| crystal | symmetry | method | E_f [eV per atom] | measured |
|---|---|---|---|---|
| Sr₂InTaO₆ | No. 87 | DFT (r2SCAN) | -2.97 | - |
| LuIr₇ | No. 225 | DFT (PBE) | -0.25 | - |
| TiVCl₆ | No. 148 | DFT (PBE) | -1.41 | - |
| Zr2WSn | F-43m | DFT (r2SCAN) | 0.06 | - |
| double perovskite barium indium tantalate | - | DFT (PBE) | -2.67 | - |
| HgSc2S4 | Fd-3m | r2SCAN+rVV10 | -1.66 | - |
| Na₂TiO₃ | No. 12 | r2SCAN+U | -2.67 | Na2TiO3 (phase not stated): formation enthalpy = -1591.2 kJ/mol (298 K) |
| CaHo₂ZrN₄ | No. 42 | DFT (r2SCAN) | -1.86 | - |
| U₂Rh₆B | No. 225 | DFT (r2SCAN) | -0.74 | - |
| Cu₂Cl₃ | No. 44 | r2SCAN+rVV10 | -0.72 | - |
| Zr₆RuZn₂ | No. 189 | DFT (r2SCAN) | -0.25 | - |
| chalcopyrite zinc germanium arsenide | - | DFT (PBE) | -0.17 | formation enthalpy = -73.2 kJ/mol |